First-principles data

LDA run on SnSi5 in Cmc21, no. 36, gallium-on-silicon substitution (GaSi) (site 2 of 5), site fraction 1/30 finished: mean density of states in a window of roughly ±0.4 eV centred on E_F = 0.082 states/eV per atom